First-principles data

copper tin antimonide (Cu4SnSb10) (space group R3m) by r2SCAN → volume 31.9 Å³/atom
ScBiSbInO6 (space group R3), at 2 GPa by r2SCAN → static dielectric constant ε_0 15.9
K2NiF4-type Ca2SiO4 (space group I4/mmm), +2% biaxial strain in the (100) plane by r2SCAN (remark: without LO-TO splitting) → highest phonon wavenumber at q = 0 (without LO–TO splitting) 783 cm⁻¹
Cs2KRbAu4Se4 (space group Imm2), uniaxial strain ∥ [100]: +1% by PBEsol → ΔE vs. the undeformed cell 0.362 meV/atom, axial stress under uniaxial loading (tensile positive) 0.343 GPa
V-Pt compound VPt (space group P4/mmm), -2% (001) biaxial strain by LDA → electronic density of states near the Fermi level (within about 0.2 eV) 0.688 states/eV per atom, Fermi velocity averaged over the Fermi surface 4.817 10⁵ m/s
In4NAs2Sb (space group P3m1) by PBEsol → volume 26.2 Å³/atom
Ni-Au-In compound Ni2AuIn (space group P4/mmm), at the lattice parameters of Pd2AuIn by LDA → electronic density of states near the Fermi level (within about 0.2 eV) 0.405 states/eV per atom, highest spin magnetic moment among all atomic sites 0.000 Bohr magnetons
barium cadmium oxide (BaCd2O3) (space group P-3m1) by LDA → incompressibility 131 GPa